Calculated properties

Crystal & Space group & Functional & σ$_{abs}$/V for a small spherical nanoparticle in water at λ = 400–700 nm [μm²/μm³] & σ$_{abs}$/V for a small spherical nanoparticle in water at λ = 700–1350 nm [μm²/μm³] \\
\hline
lanthanum iridium aluminum silicide (LaIrAl$_4$Si$_2$) & P4/mmm, #123 & r²SCAN & 13 & 4.9 \\
Ba$_2$SiN$_2$ & Cmce, #64 & r²SCAN & 9.9 & 11 \\
intermetallic Pr$_3$MnBi$_5$ & P6$_3$/mcm, #193 & r2SCAN+rVV10 & 13 & 5.2 \\
calcium platinum germanide (CaPt$_4$Ge$_{12}$) & Im$\bar{3}$, #204 & r²SCAN & 15 & 5.2 \\
intermetallic SrMgZn$_2$ & Pnma, #62 & r²SCAN & 28 & 3.9 \\
scandium carbide (Sc$_2$C) & Cmcm, #63 & r²SCAN & 18 & 5.9 \\
intermetallic Sr$_4$Mg$_3$Ag & P4/mmm, #123 & r²SCAN & 33 & 12 \\
CaIr4In2Sn4 & I-42m & r²SCAN & 7.1 & 2.4 \\